Computed values

| Formula | Symmetry | System | Functional | Isotropic average of the lattice thermal conductivity tensor at 300 K [W/(m K)] | in-plane (⊥ c) lattice thermal conductivity at 300 K [W/(m K)] | c-axis lattice thermal conductivity at 300 K [W/(m K)] | Orientation-averaged phonon thermal conductivity at 300 K for isotopically pure material [W/(m K)] |
|---|---|---|---|---|---|---|---|
| GaAl$_{2}$N$_{3}$ | No. 139 | +2% axial strain in the [100] direction | PET-OMat-S (machine-learned potential) | 16.74 | 18.13 | 13.95 | 16.81 |